Computed values

monoclinic Sm₂SiO₄Te was studied in r²SCAN, where its formation energy equals -3.17 eV per atom.
tetragonal Ba₅HgGe₂ (space group #140) was studied in r²SCAN, where its formation energy equals -0.56 eV per atom.
cubic CaPtH₆ (space group #216) was studied in r²SCAN, where its formation energy equals -0.48 eV per atom.
rhombohedral Li₂Be₃Ge (space group #166) was studied in r²SCAN, where its formation energy equals 0.01 eV per atom.
cubic TaCoGe (space group #216) was studied in r²SCAN, where its formation energy equals -0.47 eV per atom.
cubic Ca₂AuIn (space group #225) was studied in PBE, where its formation energy equals -0.58 eV per atom.
Within r2SCAN+D4, tetragonal SbCOI₃ (space group #99) is found to have a formation energy of -0.28 eV per atom.
tetragonal LaCoGeSi₂ (space group #107) was studied in r²SCAN, where its formation energy equals -0.60 eV per atom.
Within r²SCAN, monoclinic BaBeSiO₄ (space group #8) is found to have a formation energy of -3.18 eV per atom.
SrRu2 (space group Fd-3m) was studied in r²SCAN, where its formation energy equals 0.34 eV per atom.
Within HSE06, Rb2ScInO4 (space group P2/m) is found to have a formation energy of -2.12 eV per atom.
P4S3 (space group R3m) was studied in r2SCAN+rVV10, where its formation energy equals -0.15 eV per atom. Experiment gives P4S3 (orthorhombic, Pnma) a formation enthalpy of -154.4 kJ/mol (298 K).
tetragonal LuZrGe (space group #139) was studied in r²SCAN, where its formation energy equals -0.74 eV per atom.
Within r²SCAN, hexagonal YbPdZn (space group #189) is found to have a formation energy of -0.72 eV per atom.
trigonal WO₃N₂H₄ (space group #154) was studied in r2SCAN+rVV10, where its formation energy equals -1.06 eV per atom.
Within r2SCAN+D4, monoclinic BiSbIBr (space group #12) is found to have a formation energy of -0.33 eV per atom.
orthorhombic MoI₂F₆ (space group #69) was studied in optB86b-vdW, where its formation energy equals -2.01 eV per atom.
monoclinic Hg₂MoO₄·H₂O (space group #15) was studied in r2SCAN+rVV10, where its formation energy equals -1.26 eV per atom.
Within LDA, tetragonal BaCuTe₂ (space group #129) is found to have a formation energy of -0.88 eV per atom.
Within PBEsol, Pt2CuZn (space group P4/mmm) is found to have a formation energy of -0.36 eV per atom.
Within PBEsol, monoclinic MgAl₂Ge₃ (space group #10) is found to have a formation energy of 0.05 eV per atom.
Within HSE06, cubic Fr₂SiF₆ (space group #225) is found to have a formation energy of -3.26 eV per atom.
tetragonal Pd₅GaAs (space group #123) was studied in r²SCAN, where its formation energy equals -0.50 eV per atom.
monoclinic Sr₂Nb₂O₇ (space group #4) was studied in r²SCAN, where its formation energy equals -3.20 eV per atom.
Within HSE06, monoclinic Cd₂P₃Cl (space group #15) is found to have a formation energy of -0.45 eV per atom.
tetragonal BaBiH (space group #139) was studied in r2SCAN+rVV10, where its formation energy equals -0.66 eV per atom.
Within r²SCAN, rhombohedral MgIr₆ (space group #148) is found to have a formation energy of -0.10 eV per atom.
Within r2SCAN+rVV10, orthorhombic GeS₂ (space group #26) is found to have a formation energy of -0.36 eV per atom. When GeS2 (phase not stated) is measured, the formation enthalpy is -125.4 kJ/mol (298 K).
trigonal PtHf₂Se₄S₂ (space group #156) was studied in r2SCAN+D4, where its formation energy equals -1.27 eV per atom.
orthorhombic K₅NaO₂Cl₂ (space group #38) was studied in r2SCAN+rVV10, where its formation energy equals -1.64 eV per atom.
monoclinic SnS₂O₆F₂ (space group #14) was studied in r2SCAN+rVV10, where its formation energy equals -1.61 eV per atom.
Within r2SCAN+rVV10, monoclinic AgSb₂S₃Cl (space group #11) is found to have a formation energy of -0.39 eV per atom.